- ferroelectric Bi2O9SrTa2, interstitial Mg atom (Mg_{i}): hybrid DFT (HSE06) distance from the Mg atom to its nearest neighbour, O (charge +2) 1.90 Å, distance from the Mg atom to its nearest neighbour, O (charge 0) 1.90 Å